DFT results

| formula | space group | system | method | remark | result |
|---|---|---|---|---|---|
| tetragonal HfZr₄Ag | #123 | - | GGA-PBEsol | - | lowest optical phonon frequency at Γ (imaginary shown as negative) 56.65 cm-1; phonon contribution to the basal-plane electrical resistivity at 300 K 60.05 micro-ohm cm; phonon contribution to the c-axis resistivity at 300 K 114.2 micro-ohm cm; electron-phonon interaction constant lambda 1.084; electronic mean free path at T = 300 K 2.243 nm |
| TaTi2SiC4 | P3m1 | -0.8% uniaxial strain along [0001] | r²SCAN | - | lowest optical phonon frequency at Γ (imaginary shown as negative) 82.76 cm-1 |
| orthorhombic Ti₂ZnGe₃ | #38 | +2% biaxial strain in the (100) plane, other dimensions held | GGA-PBEsol | - | lowest optical phonon frequency at Γ (imaginary shown as negative) 82.16 cm-1 |
| monoclinic Hg₇S₂Se₂Te₃ | #12 | - | GGA-PBEsol | - | lowest optical phonon frequency at Γ (imaginary shown as negative) -51.68 cm-1 |
| orthorhombic Ga₃AlP₂As₂ | #38 | - | GGA-PBEsol | - | lowest optical phonon frequency at Γ (imaginary shown as negative) 60.25 cm-1; direction-averaged lattice contribution to the thermal conductivity at 300 K 30.95 W m-1 K-1; average lattice thermal conductivity of the isotopically pure crystal at 300 K 31.64 W m-1 K-1 |
| orthorhombic Ti₃RuCN₃ | #25 | - | GGA-PBEsol | - | lowest optical phonon frequency at Γ (imaginary shown as negative) 58.79 cm-1 |
| hexagonal NbC | #187 | - | HSE06 | - | lowest optical phonon frequency at Γ (imaginary shown as negative) 484.8 cm-1 |
| tetragonal TaSb₂N₃ | #123 | - | MACE-MPA-0 (machine-learned potential) | - | lowest optical phonon frequency at Γ (imaginary shown as negative) -269.2 cm-1 |
| NiAs-type BaO | - | -2.4% uniaxial strain along [1-100] | B3LYP | - | lowest optical phonon frequency at Γ (imaginary shown as negative) 74.10 cm-1 |
| tetragonal Mg₃Ru₂Ag | #123 | - | GGA-PBEsol | - | lowest optical phonon frequency at Γ (imaginary shown as negative) 94.83 cm-1 |
| tetragonal Zr₂CoAl₈ | #123 | - | EAM (force field) | doubtful: it relaxed to a cell whose proportions differ from the given one's by over 8% | lowest optical phonon frequency at Γ (imaginary shown as negative) 46.10 cm-1 |
| tetragonal SrZnCuGe₂ | #119 | - | HSE06 | - | lowest optical phonon frequency at Γ (imaginary shown as negative) 62.29 cm-1 |
| orthorhombic NbPt₂ | #71 | +1.6% biaxial strain in the (001) plane | GGA-PBEsol | - | lowest optical phonon frequency at Γ (imaginary shown as negative) 99.08 cm-1 |
| monoclinic PbBrI | #11 | +1% biaxial strain in the (100) plane | r²SCAN+rVV10 | - | lowest optical phonon frequency at Γ (imaginary shown as negative) 14.47 cm-1 |
| tetragonal GaIn₄P₂As₃ | #119 | - | GGA-PBEsol | - | lowest optical phonon frequency at Γ (imaginary shown as negative) 43.07 cm-1 |
| cubic TiFeTe | #216 | - | r²SCAN | - | lowest optical phonon frequency at Γ (imaginary shown as negative) 235.2 cm-1; average ε∞ 19.22; direction-averaged lattice contribution to the thermal conductivity at 300 K 24.60 W m-1 K-1; average lattice thermal conductivity of the isotopically pure crystal at 300 K 26.20 W m-1 K-1; n∞ (orientational average) 4.384; ne − no 0.000 |
| orthorhombic In₃BP₂As₂ | #38 | - | r²SCAN | - | lowest optical phonon frequency at Γ (imaginary shown as negative) -98.62 cm-1 |
| rhombohedral V₂Cu₂C | #166 | - | PET-OMat-S (machine-learned potential) | - | lowest optical phonon frequency at Γ (imaginary shown as negative) 94.53 cm-1 |
| InGa2BAs4 | R3m | -0.8% biaxial strain in the (0001) plane | GGA-PBEsol | - | lowest optical phonon frequency at Γ (imaginary shown as negative) 38.69 cm-1 |
| tetragonal AuMg₄ | #139 | - | GGA-PBEsol | - | lowest optical phonon frequency at Γ (imaginary shown as negative) 80.61 cm-1 |
| Sr2AlNbO6 | Fm-3m | - | GGA-PBEsol | doubtful: two programs disagree under PBEsol | lowest optical phonon frequency at Γ (imaginary shown as negative) -47.91 cm-1 |
| Be3MgSeTe3 | R3m | -0.8% uniaxial strain along [0001] | GGA-PBEsol | - | lowest optical phonon frequency at Γ (imaginary shown as negative) 34.12 cm-1 |
| triclinic Ba₂CaB₂Te₂Se₄ | #2 | - | SevenNet-0+D3(BJ) (machine-learned potential) | - | lowest optical phonon frequency at Γ (imaginary shown as negative) 32.32 cm-1 |
| AlB2-type HfB₂ | - | - | GGA-PBEsol | - | lowest optical phonon frequency at Γ (imaginary shown as negative) 451.4 cm-1 |
| CaAuZn2Ge | I4mm | - | GGA-PBEsol | - | lowest optical phonon frequency at Γ (imaginary shown as negative) 64.76 cm-1; phonon contribution to the basal-plane electrical resistivity at 300 K 17.40 micro-ohm cm; phonon contribution to the c-axis resistivity at 300 K 9.104 micro-ohm cm; electron-phonon interaction constant lambda 0.386; electronic mean free path at T = 300 K 10.39 nm |
| hexagonal NbAu₂ | #191 | at 12 GPa | GGA-PBEsol | - | lowest optical phonon frequency at Γ (imaginary shown as negative) 59.65 cm-1 |
| cubic WRu₂Ga | #225 | - | PET-OMAD-S (machine-learned potential) | - | lowest optical phonon frequency at Γ (imaginary shown as negative) 139.1 cm-1 |
| trigonal SrGeTeO₆ | #149 | - | GGA-PBEsol | - | lowest optical phonon frequency at Γ (imaginary shown as negative) 123.9 cm-1; direction-averaged lattice contribution to the thermal conductivity at 300 K 8.445 W m-1 K-1; phonon thermal conductivity perpendicular to the c-axis at 300 K 10.30 W m-1 K-1; κL,c(300 K) 4.726 W m-1 K-1; average lattice thermal conductivity of the isotopically pure crystal at 300 K 8.579 W m-1 K-1 |
| KScSe2 | R-3m | - | GGA-PBEsol | - | lowest optical phonon frequency at Γ (imaginary shown as negative) 107.3 cm-1; average ε∞ 6.735; n∞ (orientational average) 2.595; ne − no -0.536 |
| Ga2AlN3 | I-4m2 | -2.25% biaxial strain in the (110) plane | GGA-PBEsol | - | lowest optical phonon frequency at Γ (imaginary shown as negative) 173.6 cm-1; average ε∞ 5.362; n∞ (orientational average) 2.316 |
| tetragonal Sn₄C₅ | #87 | - | HSE06 | - | lowest optical phonon frequency at Γ (imaginary shown as negative) 115.9 cm-1 |
| ZnCd3SSe2Te | Cm | +3% uniaxial strain along [010] | HSE06 | - | lowest optical phonon frequency at Γ (imaginary shown as negative) 36.76 cm-1 |